Simulation summary

We ran hybrid DFT (HSE06) on the N_O defect in SrCa2TeO6 (R-3, no. 148) (on 1 of 18 sublattice sites) and found that its unit-cell edge length a is 5.937 Å, its c is 14.18 Å, its mean separation between the doped site and its nearest neighbour (NN) is 1.994 Å and its relative change in mean atomic volume is 0.886 %.
We ran DFT (PBEsol) on a (010) film of MgCdZn3Te5 (~9 Å thick, indexed on the ordered crystal's axes) and found that its unit-cell edge length a is 10.81 Å, its b-axis lattice constant is 14.55 Å, its mean nearest-neighbor separation is 2.626 Å and its out-of-plane distance between the outermost atoms is 7.248 Å.
We ran DFT (r2SCAN) on the I_Se defect (site 3 of 3) in Cu2ZnSiSe4 (Pmn2_1, no. 31) (on 1 of 16 sublattice sites) and found that its unit-cell edge length a is 7.920 Å, its b-axis lattice constant is 6.794 Å, its c is 6.465 Å, its ⟨d⟩ from the doped site to its 4 NNs is 2.714 Å and its relative change in mean atomic volume is 2.907 %.
We ran DFT (r2SCAN) on FeSbSe (P2_1/c, no. 14) and found that its unit-cell edge length a is 6.204 Å, its b-axis lattice constant is 6.099 Å, its c is 6.211 Å, its volumetric mass density is 7.898 g/cm³, its mean nearest-neighbor separation is 2.398 Å and its lattice angle β of the conventional cell is 113.3 deg. Experiment gives it a density of 7.65 g/cm³ (arsenopyrite type, 298 K, X-ray density).